First-principles data

DFT-PBEsol run on CuIr (No. 187), on the lattice of CoCu finished: density of electronic states g(E) within roughly 0.2 eV on either side of the Fermi level = 0.864 states/eV per atom, average electron speed at the Fermi level = 3.971 10⁵ m/s
DFT-PBEsol run on WGe (No. 187) finished: density of electronic states g(E) within roughly 0.2 eV on either side of the Fermi level = 0.285 states/eV per atom, average electron speed at the Fermi level = 4.975 10⁵ m/s, shear modulus (VRH average) = 108.3 GPa, Young's modulus E in the Hill approximation = 278.2 GPa, elastic stiffness coefficient c11 = 288.0 GPa, elastic stiffness coefficient c12 = 125.3 GPa
DFT (r2SCAN) run on BiInAg (No. 44) finished: density of electronic states g(E) within roughly 0.2 eV on either side of the Fermi level = 0.413 states/eV per atom, average electron speed at the Fermi level = 9.856 10⁵ m/s
DFT-PBE run on La2Sb (No. 139), +2% biaxial strain in the (001) plane finished: density of electronic states g(E) within roughly 0.2 eV on either side of the Fermi level = 1.416 states/eV per atom, strain energy per atom = 7.036 meV per atom, average in-plane stress (tensile positive) = 1.626 GPa
DFT (r2SCAN) run on MoHf2N3 (No. 164), on the lattice of Ti2MoN3 finished: density of electronic states g(E) within roughly 0.2 eV on either side of the Fermi level = 0.345 states/eV per atom
DFT-PBE run on ZnSn2O3 (No. 71) finished: density of electronic states g(E) within roughly 0.2 eV on either side of the Fermi level = 0.131 states/eV per atom
SCAN run on PdPtGeSi (Pm), +0.5% biaxial strain in the (001) plane finished: density of electronic states g(E) within roughly 0.2 eV on either side of the Fermi level = 0.236 states/eV per atom
DFT (r2SCAN) run on IrRu5 (No. 155), -1% uniaxial strain along [11-20] finished: density of electronic states g(E) within roughly 0.2 eV on either side of the Fermi level = 0.812 states/eV per atom, strain energy per atom = 2.444 meV per atom, longitudinal stress in uniaxial tension (+) or compression (−) = -5.487 GPa
RPBE+SOC run on Zr3Se4Te2, sheet finished: density of electronic states g(E) within roughly 0.2 eV on either side of the Fermi level = 0.201 states/eV per atom
DFT-PBE run on NbZr2TiN4 (No. 65), on the lattice of HfZr2NbN4 finished: density of electronic states g(E) within roughly 0.2 eV on either side of the Fermi level = 0.460 states/eV per atom
DFT-PBEsol run on Ag (No. 139) finished: density of electronic states g(E) within roughly 0.2 eV on either side of the Fermi level = 0.272 states/eV per atom, average electron speed at the Fermi level = 13.98 10⁵ m/s
DFT-PBE run on Na2Ti2Sb2O (I4/mmm), +1.2% biaxial strain in the (110) plane finished: density of electronic states g(E) within roughly 0.2 eV on either side of the Fermi level = 0.520 states/eV per atom, spin polarization P close to the Fermi level = -9.68 %, maximum site-projected spin moment = 0.173 Bohr magnetons, strain energy per atom = 1.056 meV per atom, average in-plane stress (tensile positive) = 0.857 GPa
vdW-DF run on TiNbRu4Al2 (P4/mmm), -2% biaxial strain in the (001) plane finished: density of electronic states g(E) within roughly 0.2 eV on either side of the Fermi level = 0.600 states/eV per atom, strain energy per atom = 13.53 meV per atom, average in-plane stress (tensile positive) = -7.607 GPa
DFT (LDA) run on CoPtRuTa (No. 47), at 7.5 GPa finished: density of electronic states g(E) within roughly 0.2 eV on either side of the Fermi level = 0.709 states/eV per atom, average electron speed at the Fermi level = 3.721 10⁵ m/s
rev-vdW-DF2 run on Hf2S2SeTe (No. 156), on the lattice of Mo2S2SeTe finished: density of electronic states g(E) within roughly 0.2 eV on either side of the Fermi level = 0.726 states/eV per atom
DFT-PBE run on Nb2CN (P4/nmm), +4.5% uniaxial strain along [001], other dimensions held finished: density of electronic states g(E) within roughly 0.2 eV on either side of the Fermi level = 0.489 states/eV per atom, strain energy per atom = 33.33 meV per atom, longitudinal stress in uniaxial tension (+) or compression (−) = 18.45 GPa
DFT (LDA) run on Sn2GeGa5 (No. 156) finished: density of electronic states g(E) within roughly 0.2 eV on either side of the Fermi level = 0.442 states/eV per atom
DFT-PBEsol run on SnMg2Cd (No. 216) (remark: doubtful) finished: density of electronic states g(E) within roughly 0.2 eV on either side of the Fermi level = 0.421 states/eV per atom
DFT-PBE run on AlMo6Ge (No. 200) finished: density of electronic states g(E) within roughly 0.2 eV on either side of the Fermi level = 0.533 states/eV per atom
DFT-PBEsol run on rock-salt LuS (No. 225), -1% biaxial strain in the (110) plane (remark: doubtful: the k-mesh, or the interpolation on it, may be too coarse) finished: density of electronic states g(E) within roughly 0.2 eV on either side of the Fermi level = 0.396 states/eV per atom, average electron speed at the Fermi level = 9.553 10⁵ m/s
DFT-PBEsol run on PtTe (No. 131) finished: density of electronic states g(E) within roughly 0.2 eV on either side of the Fermi level = 0.117 states/eV per atom
r2SCAN+rVV10 run on V2Ti4CN (No. 164) finished: density of electronic states g(E) within roughly 0.2 eV on either side of the Fermi level = 1.048 states/eV per atom
DFT-PBEsol run on NbPbO3 (No. 221) finished: density of electronic states g(E) within roughly 0.2 eV on either side of the Fermi level = 0.379 states/eV per atom
PW91 run on dhcp Al (No. 194), started as P63/mmc finished: density of electronic states g(E) within roughly 0.2 eV on either side of the Fermi level = 0.398 states/eV per atom, average electron speed at the Fermi level = 13.04 10⁵ m/s